Computed values

## rhombohedral FrK(ClO4)2 [R-3m]
r²SCAN shifted to the HSE06 gap results
n_∞: 1.56
ε_∞: 2.42
n(589 nm): 1.57
birefringence in the long-wavelength limit: 0.004
birefringence at 589 nm: 0.004
V-number: 78

## Nb3SeBr3Cl4 [P3m1]
r²SCAN+rVV10 results
m* of holes parallel to the (001) plane: 8.8 mₑ
effective mass of holes in the c direction: 11 mₑ

## HfSbTe [Immm]
r²SCAN+rVV10 results
L* value: 73
colour parameter a*: 1
CIELAB yellow-blue coordinate b*: 4
CIE 1976 a,b chroma: 4

## monoclinic Ba2CeNpS6 [P2_1/c]
r²SCAN+rVV10 results
hole mass 15° off the ab-plane normal: 1.9 mₑ
m_h* (∥ b): 2.6 mₑ
hole effective mass at 15° from the a axis: 4.4 mₑ

## Ni2SiP [P21/c]
DFT-r2SCAN results
DOS at the Fermi level: 0.41 per eV per atom

## TaNb2Fe [I4/mmm]
DFT-r2SCAN results
computed band gap in the presence of spin-orbit coupling: 0.00 eV

## monoclinic C2HO2Cl3 [P2_1/c]
r²SCAN+rVV10 shifted to the HSE06 gap results
threshold energy for direct absorption of 1 per micrometer: 6.12 eV
computed onset energy in excess of the band gap E_g: 0.05 eV
threshold energy for direct absorption of 10 per micrometer: 6.34 eV
direct-transition absorption coefficient α(589 nm): 0.00 per μm
photovoltaic efficiency limit of a 0.5 μm film from direct optical transitions: 0.0 %

## tetragonal Sc5CN4 [I4/m]
DFT-r2SCAN results
DOS at the Fermi level: 0.28 per eV per atom